{"formula": "GaInPAs", "sg": "R3m, No. 160", "xc": "MACE-MPA-0 (machine-learned potential)", "volume [Å³ per atom]": 25.2}
{"formula": "ordered Ge0.875Sn0.125", "sg": "P3m1, No. 156", "case": "neutral germanium vacancy (site 3 of 7), supercell size: 32 atoms", "xc": "DFT-PBEsol", "mean outward shift of the defect site's first shell of neighbours [Å]": -0.530, "largest shift of a host atom [Å]": 1.936}
{"formula": "ScTaFeCo", "sg": "P4mm", "case": "(110) surface, 6.5 Å film", "xc": "DFT-PBE", "mean distance to the nearest neighbour [Å]": 2.554, "distance between the film's outermost nuclei [Å]": 4.745, "shortest distance between two atoms [Å]": 2.438}
{"formula": "NiY", "case": "(001) film, ~11 Å thick, outermost Ni replaced by Si", "xc": "DFT-PBEsol", "work function [eV]": 3.35}
{"formula": "Mg2Zn3O5", "sg": "R3m", "case": "neutral Zn vacancy (site 1 of 3), 30-atom cell, from the pure elements", "xc": "PBE+D3", "remark": "doubtful: it includes the strain energy of another functional's geometry", "defect formation energy [eV]": 6.08}
{"formula": "bcc iron (110)", "sg": "Im-3m, No. 229", "case": "11.9 Å slab", "xc": "RPBE", "net moment [μB per atom]": 2.30}
{"formula": "ZnBa3P2S (110)", "sg": "P4/mmm, No. 123", "case": "9.9 Å slab", "xc": "DFT-PBEsol", "ionization potential [eV]": 2.80}
{"formula": "Te3Se", "sg": "Im-3m", "xc": "DFT-PBEsol", "density of states within about 0.4 eV of the Fermi level [states/eV per atom]": 0.548}
{"formula": "ZnZr2 (100)", "sg": "I4/mmm, No. 139", "case": "6.6 Å slab", "xc": "DFT-r2SCAN", "work function [eV]": 3.81}
{"formula": "LaBi3", "sg": "Pm-3m", "case": "(111) surface, 11.6 Å film", "xc": "LDA (VWN)", "calculated band gap [eV]": 0.00}
{"formula": "tellurium (Te)", "sg": "P3121, No. 152", "case": "(0001)-oriented surface, 11.9 Å slab", "xc": "DFT-PBEsol", "remark": "doubtful", "electron affinity [eV]": 5.05, "lab value": "Te (hexagonal, P3121): electron affinity = 4.44 eV"}
{"formula": "zirconium carbosulfide MAX phase", "case": "carbon-site phosphorus, 1 out of 8", "xc": "DFT-PBEsol", "density of states within about 0.4 eV of the Fermi level [states/eV per atom]": 0.272}